* Cd1 Ge1 O7 Si2 in C2: PBEsol formation energy from the elements -2.2 eV atom⁻¹
* MgZn3O4 in Pmm2, -3% biaxial strain in the (001) plane: PET-OMat-S (machine-learned potential) lowest optical-branch frequency at the BZ center (negative for an imaginary mode) 87.53 cm-1
* Y2O3 in P-421c, +1.6% biaxial strain in the (110) plane: TPSS electron band mass 0.51 m₀
* n = 2 Ruddlesden–Popper Sr3Ti2O7: PBE electron band mass 0.62 m₀
* O2 Sn1 Zn1 in P4mm: r2SCAN+D3(BJ) average volume per atom 17 A^3/atom
* Al1 Ga1 N2 in R-3m: PBEsol ρ 5.841 g/cm^3, mean nearest-neighbour distance 2.056 Å, lattice parameter along the a axis 2.927 Å, c lattice constant 14.34 Å, ⟨dNN⟩ (Ga site, 6-fold coordination) 2.098 Å
* KTiSSe in Pmm2: LDA formation energy from the elements -1.1 eV atom⁻¹
* Hg2 Se1 Te1 in R3m, at 1.5 GPa: PBE+D3 (remark: without LO-TO splitting) highest phonon wavenumber at q = 0 (without LO–TO splitting) 170 cm-1
* Mo1 Se4 Te4 W3 in Pm, uniaxial strain ∥ [100]: +2.4%: HSE06@PBE theoretical Eg 1.2 eV
* Ba4 Eu1 Hf4 S13 in I4/mmm: PBE+U average volume per atom 26 A^3/atom
* CoAuSn8 in C222: PBE lowest optical-branch frequency at the BZ center (negative for an imaginary mode) 42.00 cm-1
* Al2 In1 N3 in Cm, (100)-plane biaxial strain: +0.8%: PBE longest Al–neighbour distance in the first coordination sphere 1.991 Å, out-of-plane strain ε⊥ for the (100) orientation -0.607 %